Compound	Case	Method	Remark	O 1s binding energy shift in the initial-state approximation, relative to the O mean in the pristine film [eV]	Defect-induced initial-state shift in the O 1s binding energy of the same atom [eV]
In-Ga-Zn oxide (amorphous, 2:1:3 metal atomic ratio)	O atom (bonded to 2 In and 2 Zn; 2.45 Å from the defect) at an O vacancy (charge +2; the missing O was bonded to 3 In and 1 Zn; nearest metals In at 2.3 Å, In at 2.3 Å, In at 2.4 Å, Zn at 2.8 Å and Zn at 3.3 Å)	r²SCAN	not checked against measurements; a learned potential made the glass; without the cell's charged background, about 0.2 eV higher per unit of positive charge; with the core hole its sign may differ	0.20	0.20